{"formula": "tetragonal MgPdAu6", "sg": "I4/mmm", "case": "(001) plane strained biaxially by -0.8%", "xc": "PBEsol", "remark": "doubtful", "strain-induced change in total energy [meV atom⁻¹]": 0.797}
{"formula": "tetragonal Co4CuAg", "sg": "P4/mmm", "xc": "PBEsol+SOC", "magnetic moment [μB per atom]": 1.06}
{"formula": "tetragonal Na2H4BO4Cl", "sg": "P4/nmm", "xc": "PBEsol", "static relative permittivity": 5.1}
{"formula": "tetragonal Ni2Mo2Si3Ge", "sg": "P4mm", "xc": "optPBE-vdW", "density of states within about 0.2 eV of the Fermi energy [states/eV per atom]": 0.759}
{"formula": "BaZnBi2", "sg": "I4/mmm", "xc": "PBEsol", "formation enthalpy [eV per atom]": -0.52}
{"formula": "orthorhombic LaMnCoP2", "sg": "F222", "xc": "SOGGA", "density of states within about 0.4 eV of the Fermi energy [states/eV per atom]": 0.703}
{"formula": "rhombohedral Sn3SiC6", "sg": "R3m", "xc": "BEEF-vdW", "density of states within about 0.2 eV of the Fermi energy [states/eV per atom]": 0.221}
{"formula": "hexagonal Pt2Si3", "sg": "P63/mmc", "case": "(10-10) plane strained biaxially by +3%", "xc": "MS1", "density of states within about 0.2 eV of the Fermi energy [states/eV per atom]": 0.290, "strain-induced change in total energy [meV atom⁻¹]": 23.27, "mean in-plane stress σ_∥ (positive = tensile) [GPa]": 7.818}
{"formula": "CaCdZnSi2", "sg": "I-4m2", "xc": "PBEsol", "remark": "without LO-TO splitting", "highest optical phonon frequency at Γ [cm^-1]": 457}
{"formula": "D022 NbPd3", "case": "biaxially strained by +3% in the (110) plane, cell otherwise fixed", "xc": "PBEsol", "density of states within about 0.2 eV of the Fermi energy [states/eV per atom]": 0.501, "average Fermi velocity [10⁵ m/s]": 4.352, "strain-induced change in total energy [meV atom⁻¹]": 39.40, "mean in-plane stress σ_∥ (positive = tensile) [GPa]": 13.41}
{"formula": "monoclinic HgPbZn2S3Se", "sg": "Cm", "case": "lattice fixed to that of CdHgZn2S3Se", "xc": "PBEsol", "remark": "doubtful: the gap is so narrow that the bands may be inverted", "directionally averaged hole effective mass (harmonic mean) [m0]": 0.913}
{"formula": "Cu2Ga2SiGeSe8", "sg": "C2", "xc": "PBEsol", "theoretical E_g^dir [eV]": 0.911}